Simulation summary

crystal, space group, case, functional, result, experiment
Sr2Pt4AgAs3, P-4m2, -, r²SCAN, mass density 10.57 g cm⁻³; average distance from each atom to its closest neighbor 2.677 angstrom; lattice parameter a 4.488 angstrom; c 10.04 angstrom; average first-shell bond length around the As site 2.560 angstrom, -
Ag4Zn2SiGeSe4Te4, "C2, #5", -, HSE06, "mass density 5.608 g cm⁻³; average distance from each atom to its closest neighbor 2.506 angstrom; lattice parameter a 8.791 angstrom; length of lattice vector b 11.44 angstrom; c 8.770 angstrom; ∠(a, c) of the conventional cell 91.52 °", -
In2VF6, "C2/m, #12", -, PBEsol, "mass density 4.485 g cm⁻³; average distance from each atom to its closest neighbor 1.991 angstrom; lattice parameter a 6.600 angstrom; length of lattice vector b 7.412 angstrom; c 6.433 angstrom; ∠(a, c) of the conventional cell 111.8 °", -
MoCoNiSi6, Imm2, -, r²SCAN, mass density 5.142 g cm⁻³; average distance from each atom to its closest neighbor 2.329 angstrom; lattice parameter a 3.626 angstrom; length of lattice vector b 6.248 angstrom; c 10.89 angstrom; average nearest-neighbor distance at the 8-coordinate Mo site 2.551 angstrom, -
USb, "P6_3/mmc, #194", wurtzite starting geometry, PBEsol, mass density 8.265 g cm⁻³; average distance from each atom to its closest neighbor 3.018 angstrom; lattice parameter a 5.227 angstrom; c 6.110 angstrom; shortest U nearest-neighbor distance 3.018 angstrom, "USb (NaCl type, Fm-3m): density = 9.98 g/cm³"
CuAu2AgIn2, R3m, -, r²SCAN, mass density 10.46 g cm⁻³; average distance from each atom to its closest neighbor 2.709 angstrom; lattice parameter a 4.419 angstrom; c 22.40 angstrom; average nearest-neighbor distance at the 7-coordinate Cu site 2.876 angstrom, -
Pb2Cd3Se3Te2, "R3m, #160", -, r²SCAN, mass density 5.847 g cm⁻³; average distance from each atom to its closest neighbor 2.789 angstrom; lattice parameter a 4.471 angstrom; c 61.20 angstrom; average nearest-neighbor distance at the 4-coordinate Pb site 3.033 angstrom, -
Sb, "Cmmm, #65", -, PBEsol, mass density 7.038 g cm⁻³; average distance from each atom to its closest neighbor 3.041 angstrom; lattice parameter a 4.337 angstrom; length of lattice vector b 4.356 angstrom; c 3.041 angstrom; average nearest-neighbor distance at the 6-coordinate Sb site 3.063 angstrom, Sb (R-3m): density = 6.69 g/cm³ (300 K)